α-alumina, bromine hopping between interstitial positions, path: the lowest for long-range travel, charge +1; DFT-r2SCAN (remark: a rival form or path lies close; it may have changed its form; not checked against measurements); migration barrier at +2% biaxial strain in the (001) plane: 1.830 eV
ordered Hf$_{0.5}$Zr$_{0.5}$O$_{2}$ (Pc, monoclinic), tantalum hopping between interstitial positions, an ordered alloy, path: the lowest for long-range travel along one line, charge +2; DFT-r2SCAN (remark: a rival form or path lies close; the supercell may bias an open shell's anisotropy; it may have changed its form; not checked against measurements); migration barrier at +2% biaxial strain in the (001) plane: 2.389 eV
hexagonal La2O3 (P-3m1), Sn migration by the interstitial mechanism, path: the lowest for long-range travel within one plane, charge +4; DFT-r2SCAN (remark: a rival form or path lies close; it may have changed its form; not checked against measurements); migration barrier at +2% biaxial strain in the (001) plane: 1.650 eV
HfO2 (Pca21), Ta migration by the interstitial mechanism, path: the lowest for long-range travel along one line, charge +2; DFT-r2SCAN (remark: depends on the cell's size; a rival form or path lies close; the supercell may bias an open shell's anisotropy; it may have changed its form; not checked against measurements); migration barrier at +2% biaxial strain in the (001) plane: 2.270 eV